pristine MgO(100), surface Mg atom (bonded to 5 O, and to C of the adsorbate; 0.1 Å above the adsorbate-free surface's top heavy atom) beside intact adsorbed CF2, coverage 0.71 per nm² by HSE06 ΔSCF on r²SCAN+rVV10 geometries (remark: its lab check passed, but had no case like this; its calibration, in a metal, may not carry over; at best metastable, as a reacted form is lower) → Mg 2p3/2 BE (vs. E_vac of the adsorbate-free surface, one-point calibration to experiment) 53.53 eV